Simulation summary

Calculations on Be<sub>5</sub>CN<sub>2</sub> [I-4m2] with MPB, on r2SCAN with the gap of HSE06 yield a shortest wavelength at which a waveguide's dispersion is anomalous of 476 nm.
With MPB, on r2SCAN with the gap of HSE06, we obtain for hafnon (HfSiO<sub>4</sub>) a shortest wavelength at which a waveguide's dispersion is anomalous of 505 nm.